Computed values

NbMoSe4 (niobium molybdenum selenide) (P-6m2), Sb at the Se position (next to 3 Mo), x_Sb = 6.25% by rev-vdW-DF2 (remark: doubtful) → average DOS within approximately ±0.4 eV of the Fermi level 0.468 states/eV per atom
TiMoCoAl5 intermetallic (P4/mmm) by PBE → average DOS within approximately ±0.4 eV of the Fermi level 0.742 states/eV per atom